DFT results

Formula	Space group	Case	Functional	Remark	Result
rhombohedral YOF	R-3m	point defect Mo_i	r2SCAN with HSE06 band edges	a lower state may be missing; less sure for a partly filled d or f shell; an unsure finite-size correction; the host's gap may be too narrow	(3+/4+) level relative to the valence band maximum 1.89 eV; (3+/4+) level's depth below the conduction band minimum 4.75 eV; (2+/3+) level relative to the valence band maximum 2.21 eV; (2+/3+) level's depth below the conduction band minimum 4.43 eV
alpha-quartz SiO2	P3221	interstitial Pt	r2SCAN with HSE06 band edges	a lower state may be missing; spin-orbit coupling matters here, and is left out; less sure for a partly filled d or f shell; the host's gap may be too narrow	(0/+) level relative to the valence band maximum 3.46 eV; donor ionization energy (0/+) 4.34 eV; (2-/0) level relative to the valence band maximum 6.16 eV; (2-/0) level's depth below the conduction band minimum 1.64 eV
additional calcium atom in the amorphous AlN matrix	-	mean of per-cell minimum-energy sites	HSE06 on r2SCAN geometries	not checked against measurements; a learned potential made the glass; a charge between them is left out, as it didn't stay on the guest	(0/2+) level relative to the valence band maximum 2.23 eV
zinc-blende SiGe	F-43m	S on Si's site, an ordered alloy, net spin 0 μB at charge +2 and 1 μB at charge +1	DD-r2SCAN	-	(+/2+) level relative to the valence band maximum 0.34 eV; (+/2+) level's depth below the conduction band minimum 0.76 eV
additional rhodium atom in the amorphous HfSiO4 matrix	-	mean of per-cell minimum-energy sites	PBEsol on r2SCAN geometries	not checked against measurements; a learned potential made the glass	(2+/3+) level relative to the valence band maximum 0.86 eV; (0/2+) level relative to the valence band maximum 1.92 eV; acceptor ionization energy (-/0) 2.34 eV
4H-SiC	P6_3mc	point defect Rh_Si, h configuration on the Si sublattice, M(q = +1) = 0 μ_B, M(q = 0) = 1 μ_B	r2SCAN	this method missed its lab check	(0/+) level relative to the valence band maximum 1.27 eV; donor ionization energy (0/+) 1.33 eV
zinc-blende InP	F-43m	vacancy of P next to interstitial H, in its lowest form at each charge	r2SCAN	-	(0/2+) level relative to the valence band maximum 0.44 eV; pressure derivative of the (+2/0) level position above the valence-band maximum -86 meV/GPa; pressure derivative of the (+2/0) level depth below the conduction-band minimum 171 meV/GPa
substitutional C on the S site in freestanding 1T-ZrS2 monolayer	-	-	r2SCAN+rVV10	the same atoms are lower as another defect; such values missed their lab check	(0/2+) level relative to the valence band maximum 0.55 eV; (0/2+) level's depth below the conduction band minimum 0.98 eV; (+2/0) charge transition level relative to the vacuum level -6.25 eV; (2-/0) level relative to the valence band maximum 0.95 eV; (2-/0) level's depth below the conduction band minimum 0.59 eV; (0/-2) charge transition level relative to the vacuum level -5.85 eV
β-Si3N4	-	point defect Ta_i	DD-RSH-CAM	a lower state may be missing; spin-orbit coupling matters here, and is left out; less sure for a partly filled d or f shell; a charge may not be stable; the carriers may be the host's own; this method missed its lab check	(3+/4+) level relative to the valence band maximum 0.23 eV; (3+/4+) level's depth below the conduction band minimum 6.65 eV
In on Sn's site in free-standing monolayer 1T-SnS2	-	-	dielectric-dependent range-separated hybrid r2SCAN	one charge is never the lowest in HSE06 (negative U); such values missed their lab check	(0/+) level relative to the valence band maximum 1.63 eV; donor ionization energy (0/+) 1.96 eV; (+1/0) charge transition level relative to the vacuum level -6.40 eV; acceptor ionization energy (-/0) 1.13 eV; (-/0) level's depth below the conduction band minimum 2.46 eV; (0/-1) charge transition level relative to the vacuum level -6.90 eV
alpha-GaN	-	point defect Na_Ga, total spin moment of 3 μB in the +1 charge state and 2 μB in the 0 charge state	r2SCAN	the spin is unsure; this method missed its lab check	(0/+) level relative to the valence band maximum 0.10 eV; donor ionization energy (0/+) 2.27 eV
zinc-blende InAs	-	point defect Pt_In	r2SCAN+rVV10 with HSE06 band edges	spin-orbit coupling matters here, and is left out; less sure for a partly filled d or f shell; this method missed its lab check	(0/+) level relative to the valence band maximum 0.30 eV; donor ionization energy (0/+) 0.13 eV
monoclinic HfO2	-	point defect B_Hf, total spin moment of 1 μB in the 0 charge state and 0 μB in the -1 charge state	r2SCAN	it has rearranged away from the named sites; this method missed its lab check	acceptor ionization energy (-/0) 0.21 eV; (-/0) level's depth below the conduction band minimum 4.38 eV
N occupying the oxygen site in amorphous 2:1:1 In-Ga-Zn oxide	-	oxygen site, original nearest neighbors: Zn 1.98 Å, In 2.07 Å, In 2.15 Å, In 2.28 Å	r2SCAN	a learned potential made the glass; not checked against measurements, and a related check on crystals missed; one site in one model	(-/+) level relative to the valence band maximum 0.77 eV
rhombohedral GeTe	-	point defect Cl_i	DD-RSH-CAM + a hydrogenic model with r2SCAN's band mass	a lower state may be missing; the guest may have taken a host atom's site; spin-orbit coupling matters here, and is left out; this method missed its lab check	acceptor ionization energy (-/0) 0.00 eV; (-/0) level's depth below the conduction band minimum 0.55 eV
Si2N2O	Cmc21	C on N's site, in its lowest form at each charge	HSE06	not checked against measurements	(0/+) level relative to the valence band maximum 0.11 eV; pressure derivative of the (+1/0) level position above the valence-band maximum 16 meV/GPa; pressure derivative of the (+1/0) level depth below the conduction-band minimum 42 meV/GPa